Simulation summary

We ran harmonic transition-state theory on optB88-vdW//rev-vdW-DF2 on the reaction Ni(acac)2* → Ni(CH3C(O)CC(CH3)O)(acac)* + H* on Al/Ni-terminated NiAl(110) precovered with 3.0 C2H5 per nm² (1.64 nm² cell, acac: acetylacetonate) (remark: the same calculation in rev-vdW-DF2 missed its lab check on clean surfaces' barriers; any barrier to entering the layer is left out; may be too fast, as any rise to the separated fragments isn't counted) and found that its log10 of the reaction probability per collision from the gas (300 °C, if the layer doesn't block it) is -3.6. We ran HSE06-D3(BJ)//r²SCAN+rVV10 on the etch reaction AgCl(s) + TMEDA(g) → AgCl(TMEDA)(g) (TMEDA = tetramethylethylenediamine) of AgCl(s) in Fm-3m (remark: only r2SCAN+rVV10 has a lab check's verdict) and found that its overall reaction energy per atom removed is 0.87 eV. We ran r²SCAN+rVV10//rev-vdW-DF2 on the formation of CHC* and adsorbed atomic carbon from CCHC* on iridium (211) precovered with O at an areal density of 5.5 at./nm² (1.09 nm² cell) (remark: the same calculation in rev-vdW-DF2 missed its lab check on clean surfaces' barriers) and found that its activation barrier from the adsorbed reactant is 1.43 eV, its reverse activation barrier from the separately adsorbed products is 2.14 eV and its energy of the transition state less that on the clean surface, both relative to the gas is 0.92 eV. We ran PBEsol on r²SCAN+rVV10 geometries on a free-standing (101) film of 6 cation layers cut from anatase (I41/amd) TiO2 (2×1 cell, bare, doped with 2 Al for Ti and 1 O vacancy per 39 Å² cell, dopants in the middle layers) (remark: not checked against measurements) and found that its solution energy (taking up corundum and giving off rutile TiO2) is 0.884 eV per Al and its magnitude of the change on doping in the vacuum-level step is 0.15 eV. We ran r²SCAN+rVV10 on Ru diffusion along the coincidence interface of Cu(111) with two sheets of graphene (matched at 12:13 surface cells, rotated by 16.1°, graphene strained by -1.5% and -1.5%) (remark: the same calculation in r2SCAN missed its lab check; an idealized interface) and found that its energy of the substitutional Ru above the most stable state of Ru there is 0.00 eV, its energy of the pair of substitutional Ru and a vacancy on Cu sites above the most stable state of Ru there is 0.88 eV and its energy of the Ru interstitial or interstitialcy above the most stable state of Ru there is 0.94 eV. When a C atom (in C3H6O; bonded to O and 2 C, and to O of the surface) of reacted acetone (turned into C3H7O2 (with OH from the slab, on Ti)) on hydroxylated anatase TiO2(001) surface (4.7 terminal OH/nm²) (coverage 0.78 per nm²) is calculated with r²SCAN ΔSCF on r²SCAN+rVV10 geometries (remark: not checked against measurements; the real surface's full reconstruction is left out; other products may be lower), the core-level C 1s binding-energy shift (relative to C bonded to O and 2 C in gaseous acetone) is -0.23 eV, the initial-state part of the C 1s shift (relative to C bonded to O and 2 C in gaseous acetone) is 1.59 eV and the final-state (screening) part of the C 1s shift (relative to C bonded to O and 2 C in gaseous acetone) is -1.82 eV. When a Li_Al center in α-Al2O3 (net spin 1 μB at charge +1 and 0 μB at charge 0) is calculated with DD-r²SCAN (remark: such values missed their lab check), the emission width at 0 K (electron capture at charge +1) is 0.84 eV. When a Zr_Mg center in Mg1 O1 (net spin 0 μB at charge +2 and 1 μB at charge +1) is calculated with DD-r²SCAN (remark: such values missed their lab check), the emission width at 0 K (hole capture at charge +1) is 0.77 eV.